Within PBEsol, a (11-20) slab of TaNbC (about 9 Å thick, with V for the outermost Ta) is found to have a net magnetization of 0.10 μ_B/atom.
Within PBEsol, the (111) surface of diamond cubic Si (Fd-3m) (6.3 Å film, hydrogen-capped) is found to have a surface energy γ relative to the bulk crystal and gas-phase H2 of 0.142 J/m².
Within PBE, C substituting for N (next to 6 Sc) in Sc3InN4 (P4/mmm) (1 in 16) is found to have a ΔE_sub of 3.74 eV.
NaSbSSe (R3m, no. 160) was studied in PBE, where its frequency of the lowest Γ-point optical mode (negative values denote imaginary frequencies) equals 62.14 cm⁻¹.